RPBE predicts that Co diffusion along the Σ13 (320)[001] symmetric tilt grain boundary in fcc Cu (remark: the same calculation in r2SCAN missed its lab check) has an E(substitutional Co) − E(most stable Co state there) of 0.00 eV, an energy of the Co–vacancy pair on the Cu lattice sites above the Co ground-state configuration there of 0.17 eV and a ΔE of the Co interstitial or interstitialcy vs. the most stable Co configuration there of 0.23 eV.